Calculated properties

According to r2SCAN+rVV10, the reaction AsH2C(CH3)3(g) → AsHC(CH3)3* + H* (dissociative adsorption) at two neighbouring rebonded atoms at a step's foot (bare Si and bare Si) on clean Si(001)-2×1 with rebonded SB steps (4.73 nm² cell) (remark: a structure isn't fully relaxed; the steps were kept buckled, though a level form with spins is lower in some methods) has an interatomic distance of the newly created As-Si bond in the reaction product of 2.38 angstrom and an interatomic distance of the newly created H-Si bond in the reaction product of 1.49 angstrom.